{"formula": "wurtzite AlN", "sg": "P63mc", "case": "Hf on Al's site next to Si on Al's site, charge +1, spin 1/2, about C1 symmetry, nucleus: Al with 4 N at 1.86 to 1.94 Å, 2.94 Å from the atom with the most spin", "xc": "DD-PBE0 on HSE06 geometries", "remark": "sensitive to the k-mesh; the isotropic part lacks core polarization", "²⁷Al Fermi contact coupling A_iso [MHz]": -4.25, "axial part b of the aluminum-27 hyperfine interaction (A∥ = A_iso + 2b) [MHz]": 2.80}
{"formula": "corundum (alumina)", "case": "F_O–F_O center, charge +1, spin 1/2, about C2 symmetry, nucleus: Al with 4 O at 1.80 to 1.99 Å, with the most spin, mean of 2 alike", "xc": "PBEsol on HSE06 geometries", "remark": "this charge is never the stable one; the isotropic part lacks core polarization", "²⁷Al Fermi contact coupling A_iso [MHz]": 593, "axial part b of the aluminum-27 hyperfine interaction (A∥ = A_iso + 2b) [MHz]": 21.3}